First-principles data

Task: estimate the r2SCAN result for BiMg2 [No. 191].
Answer: E_f 0.1 eV/atom

Q: What does MACE-MPA-0 (machine-learned potential) give for Co8Ta3Ti [No. 156]?
A: The E_f is -0.2 eV/atom.

Q: What does AM05 give for ordered Hf0.5Zr0.5O2 [No. 166] (remark: doubtful: it includes the strain energy of another functional's geometry)?
A: The E_f is -3.4 eV/atom.

Q: What does MACE-MPA-0 (machine-learned potential) give for Al2In4P3Sb3 [No. 156]?
A: The E_f is -0.2 eV/atom.

Task: estimate the PW91 result for ordered TlInI0.5Cl0.5Br [No. 99] (remark: doubtful: it includes the strain energy of another functional's geometry).
Answer: E_f -0.8 eV/atom

Task: estimate the LAK result for L10 PtCo [No. 123].
Answer: E_f -0.2 eV/atom

Q: What does MACE-MPA-0 (machine-learned potential) give for CdNbSb2 [P3m1]?
A: The E_f is 0.3 eV/atom.

Task: estimate the PBEsol result for ZrZn4P2As2 [No. 123].
Answer: E_f -0.3 eV/atom